Task: estimate the HSE06 result for ZrWCoSi2 in I-4m2 (remark: doubtful).
Answer: B_0 183 GPa

Q: What does PBEsol give for A15 tantalum?
A: The B_0 is 206 GPa.
In the lab, Ta (Im-3m) shows a bulk modulus of 190 GPa (adiabatic).

Q: What does PBEsol give for HfZrMoRh in F-43m?
A: The B_0 is 181 GPa.

Task: estimate the PBEsol result for ordered Sc0.4Ga0.6N in Imm2.
Answer: B_0 166 GPa

Q: What does PBEsol give for Y10CuAu in I4/mmm?
A: The B_0 is 49 GPa.

Task: estimate the PBEsol result for HfRhNiSn in F-43m.
Answer: B_0 184 GPa

Q: What does MACE-MPA-0+D3(BJ) (machine-learned potential) give for CsRbCdZn2O4 in Cm?
A: The B_0 is 48 GPa.

Task: estimate the r2SCAN result for Sn2GeSe2S in Cm (remark: doubtful: it relaxed to a cell whose proportions differ from the given one's by over 8%).
Answer: B_0 25 GPa

Q: What does MACE-MPA-0 (machine-learned potential) give for TiNi4 in I4/m?
A: The B_0 is 170 GPa.

Task: estimate the PBEsol result for SnSi2 in C2/m.
Answer: B_0 71 GPa

Task: estimate the PBEsol result for LaCuZnGa2 in I-4m2.
Answer: B_0 90 GPa

Q: What does PBEsol give for GaAl3N2P2 in P3m1?
A: The B_0 is 114 GPa.

Task: estimate the PBEsol result for MgScGe2 in P4/mmm.
Answer: B_0 76 GPa

Task: estimate the HSE06 result for Zn5HgO6 in C2/m (remark: doubtful: the cell is unstable against strain in DFT).
Answer: B_0 171 GPa

Task: estimate the MACE-MPA-0 (machine-learned potential) result for Ti5Ru3 in P4/mmm.
Answer: B_0 189 GPa

Q: What does LDA give for ZnSeO4 in I41/a?
A: The B_0 is 58 GPa.

Q: What does PET-OMAD-S (machine-learned potential) give for Nb2W in I4/mmm?
A: The B_0 is 185 GPa.

Q: What does SevenNet-0 (machine-learned potential) give for La3AsS2 in Immm?
A: The B_0 is 76 GPa.

Q: What does PET-OMat-S (machine-learned potential) give for InGa4N5 in R3m?
A: The B_0 is 151 GPa.

Q: What does HSE06+D3(BJ) give for TaWSe3S in Pm?
A: The B_0 is 69 GPa.

Task: estimate the PBEsol result for V4ZnCuC2 in P-6m2.
Answer: B_0 183 GPa

Q: What does SevenNet-l3i5 (machine-learned potential) give for Cd3BAsO3 in P63/mmc?
A: The B_0 is 68 GPa.

Task: estimate the MACE-MPA-0 (machine-learned potential) result for TaNb2Sb3 in I41md.
Answer: B_0 149 GPa

Q: What does MACE-MPA-0 (machine-learned potential) give for Ta2Fe2Ir3Rh in Fmmm?
A: The B_0 is 278 GPa.